DFT results

Experiment gives CrSi2 (P6222) a smallest direct gap of 0.67 eV (optical absorption). Within DFT (r2SCAN), chromium disilicide (CrSi2) (space group Fddd) is found to have a calculated least direct gap of 0.58 eV.
KCrI3 (space group Pnma) was studied in DFT-PBE, where its largest atomic moment equals 3.64 μB, its magnetisation equals 0.25 T, its size of the spin polarisation at Fermi level equals 100 % and its lead of parallel spins over the best other order equals 1 meV per magnetic atom.
CsRa2Cl5 (space group I4/mcm) was studied in hybrid DFT (HSE06), where its calculated band gap equals 6.42 eV.
SrCaCdP2 (space group P3m1) was studied in r2SCANh, where its net magnetic moment equals 0.00 μB per atom.